DFT results

Within DFT (PBEsol), LaMo2SiGeC (P4mm) is found to have a formation energy of -0.5 eV per atom.
Ti3NbRu3Co (Amm2) was studied in vdW-DF-cx (remark: doubtful: it includes the strain energy of another functional's geometry), where its formation energy equals -0.5 eV per atom.
Within DFT (PBEsol), Sc2FeGa4Sn2 (I4/mmm) is found to have a formation energy of -0.5 eV per atom.
Within DFT-LDA, In2PbCl2Br2 (C2/m) (remark: doubtful: it includes the strain energy of another functional's geometry) is found to have a formation energy of -1.1 eV per atom.
Within r2SCAN meta-GGA, Ga5Al3N7As (P3m1) (remark: doubtful: it includes the strain energy of another functional's geometry) is found to have a formation energy of -0.8 eV per atom.
Within DFT-LDA, VPdS2 (P-6m2) is found to have a formation energy of -0.9 eV per atom.
Cs3RbCl4 (Im-3m) was studied in DFT (PBEsol), where its formation energy equals -2.0 eV per atom.
Within WC, Cs6O2ClBr (Cmmm) (remark: doubtful: it includes the strain energy of another functional's geometry) is found to have a formation energy of -1.6 eV per atom.